rev-vdW-DF2 predicts that the reaction HCHO* → CH2* + O* on Ir(111) precovered with 2.9 PF3 per nm² (1.03 nm² cell) (remark: this method missed its lab check on clean surfaces' barriers; an adsorbed state may be short-lived) has an Ea of the reverse step, with the products adsorbed apart as the reference of 1.14 eV.

LAK ΔSCF on r2SCAN geometries predicts that an O atom (bonded to 3 Hf at 2.01 to 2.15 Å; 2.7 Å from the defect's centre; 4.3 Å into the monoclinic HfO2(010) from the electrode's outer plane) at N on O's site (2.1 Å into the monoclinic HfO2(010) from the electrode's outer plane) in a stack of TiN(001)/m-HfO₂(010)/TiN(001) (+3.7 O/nm²) (remark: atoms' shifts narrowly missed their lab check; one small model of the interface; the oxide's binding energies are probably too high) has an O 1s BE (vs. EF, calibrated to one measured line) of 530.45 eV.

RPBE on r2SCAN geometries gives V dissolved in titanium nitride (TiN) (Fm3̄m) (chemical-potential range limited by precipitation of the pure elements or by vacancies forming spontaneously, without other compounds as competing phases) (remark: not checked against measurements) an equilibrium interstitial diffusion activation energy Q in the Ti-rich limit, measured from its lowest-energy site of 7.50 eV and an equilibrium interstitial diffusion activation energy Q in the N-rich limit, measured from its lowest-energy site of 9.27 eV.

rev-vdW-DF2 predicts that H in place of one Si atom 5.3 Å below the Si-terminated ZrSi2(021) surface (axes c < a < b, H sits at the side of the vacancy, whose formation is included) (remark: this method missed its lab check on pure metals) has an E_f(H_Si) with μ_H = ½ E(H₂, g) and μ_Si from bulk Si of 2.19 eV.

LAK on r2SCAN geometries gives a Ga atom (bonded to 4 O; 3.76 Å from the defect) at an O vacancy holding one H (charge -1; as H on metal; the missing O was bonded to 3 Ga; nearest metals Ga at 1.4 Å, Ga at 1.9 Å, Ga at 2.0 Å, Ga at 3.2 Å and Ga at 3.5 Å) in amorphous In-Ga mixed oxide with a molar In-to-Ga ratio of 1:5 (remark: such values missed their lab check; a learned potential made the glass; metals trap two of the electrons, and in HSE06 such forms are almost never as stable as charge +1) a ⁷¹Ga quadrupolar coupling constant C_Q of 29.9 MHz.

r2SCAN+rVV10 gives a wurtzite Al₀.₆₇Sc₀.₃₃N(0001) capacitor with short-circuited Pt(111) electrodes (8 cation planes thick, ordered alloy with zigzag chains of the rarer cation, fcc Pt strained to fit the film, abrupt single-domain model, with 1 N removed and 1 O added for each outermost cation at its top interface, polarized toward the top interface) (remark: not checked against measurements; includes any change in the interface's reconstruction) an energy change from the stoichiometric interface, relative to N₂ and O₂ at 0 K, uncorrected of -3.10 eV per N replaced.

PBEsol predicts that diffusion of Cl along a Σ9 (221)[11̄0] symmetrical tilt grain boundary in body-centred cubic Mo (remark: the same calculation in r2SCAN missed its lab check) has a Cl–V pair migration energy along [11̄0] (Mo sites) of 1.87 eV, a Cl–V pair migration energy along [114̄] (Mo sites) of 2.25 eV, an Em(Cl_i) along [11̄0], interstitial or interstitialcy of 1.86 eV and an Em(Cl_i) along [114̄], interstitial or interstitialcy of 2.06 eV.

HISS gives N on O's site with added F near the interface of amorphous SiO2 on amorphous InGaZnO4 (model 2) (3.5 Å into the amorphous InGaZnO4 from interface 1) (remark: one site in one model; a metastable level in HSE06; the glass itself may hold the carrier; includes a wider rearrangement of the stack; its depth differs with its charge; the same calculation in HSE06 missed its lab check) a 0/-1 trap level above the valence band edge of amorphous InGaZnO₄ of 2.62 eV.

LC-ωPBE-D3(BJ)/SMD//B3LYP-D4 predicts that aqueous In-N scission with the HF/H₃O⁺ pair as the etchant (InF₂(H₂O)-NHIn(OH)₂(H₂O) cluster for InN) (pathway with the new ligand coordinating to the metal first, 3 additional explicit waters, preformed etchant complex at 1 mol/L) (remark: this method missed its lab check; the change with temperature is unreliable; the metal has fewer neighbors than in many solids, so may react far more easily than its film; the metal may hold too few waters; ωB97M-V's barriers on metals are below measured ones; forms with a further bridge, which can be much lower, were left out) has a log10 of the Eyring rate constant per bond (s⁻¹) at 80 °C and 1 M preassociated etchant of 0.2.

r²SCAN predicts that a Ga atom (bonded to 4 O; 2.78 Å from the defect) at interstitial H (charge +1; as a hydroxyl; nearest metals In at 2.4 Å, In at 2.6 Å, Ga at 2.8 Å, In at 2.8 Å and In at 3.0 Å) in amorphous In-Ga oxide (In:Ga = 3:1) (remark: such values missed their lab check; a learned potential made the glass; includes a lasting rearrangement of the glass) has a ⁷¹Ga quadrupolar coupling constant C_Q of 26.1 MHz and an EFG tensor asymmetry of 0.30.

r2SCAN+rVV10 predicts that the reaction SiHCl* → SiCl* + H* (decomposition of an adsorbed fragment; the group's H moves to a surface Ge atom that is bonded to its site) bridging neighbouring atoms of two dimers in one row (Ge and Ge) on otherwise clean Si(001)-2×1, with its top layer of Ge (2.36 nm² cell) (remark: the reference surface relaxed to a lower form) has a ZPE correction to Ea of -0.09 eV.

PBEsol gives polar o-HfO₂ with 6.25% of the cations replaced by Ba and 3.12% of the O sites left vacant as compensation (single-domain (111) epitaxial film at -2% in-plane biaxial strain, single Hf₃₀Ba₂O₆₂ SQS, 1 ∥ long axis, 3 ∥ polarization defined relative to the fluorite phase) (remark: not checked against measurements) an effective piezoelectric coefficient d33,f of a clamped film along the film normal of -19.92 pm/V.

r2SCAN+rVV10//rev-vdW-DF2 gives the reaction Rh(acac)(cod)* → Rh(acac)* + cod* on Rh(211) precovered with 7.9 NH per nm² (1.78 nm² cell, acac: acetylacetonate, cod: 1,5-cyclooctadiene) (remark: the same calculation in rev-vdW-DF2 missed its lab check on clean surfaces' barriers; the surface itself rearranges; the path may rise further; only an estimate, as no saddle converged; the slab's lower magnetic state isn't used) an ETS − EIS, with the adsorbed reactant as initial state of 1.72 eV and a TS energy vs. gas-phase reactant of 0.09 eV.

r2SCAN on HSE06 geometries predicts that Hf on Al's site next to Mg on Al's site in theta-Al2O3 (C2/m) (charge +1, spin 1/2, on the Al site with 6 O at a mean 1.93 Å and the Al site with 6 O at a mean 1.93 Å, about C1 symmetry, nucleus: Hf with 6 O at 1.96 to 2.16 Å, part of the defect, 4.69 Å from the atom with the most spin) (remark: HSE06, which gave the structure, may spread the hole too far; the isotropic part lacks core polarization) has a Hf-177 isotropic HFCC of -0.39 MHz and a ¹⁷⁷Hf anisotropic hyperfine parameter b (A∥ = a + 2b) of 0.03 MHz.

r²SCAN gives a Sn–N defect pair (Sn_In–N_O) in cubic indium(III) oxide (charge +1, C1 symmetry, atom: the defect's N, with 1 Sn and 3 In as neighbours) an on-site force constant along the stiffest axis (all other atoms fixed) of 18.8 eV/Å², an on-site IFC (intermediate axis, other atoms fixed) of 11.1 eV/Å² and a lowest eigenvalue of the single-atom Hessian (all other atoms frozen) of 6.42 eV/Å².

optB86b-vdW on r2SCAN geometries predicts that Si migration by the vacancy mechanism in MoP (P-6m2) (on Mo's site, paired with a vacancy of Mo) (remark: not checked against measurements; a structure wasn't relaxed in its final electronic state) has an impurity–vacancy binding energy (positive if attractive) of 0.54 eV.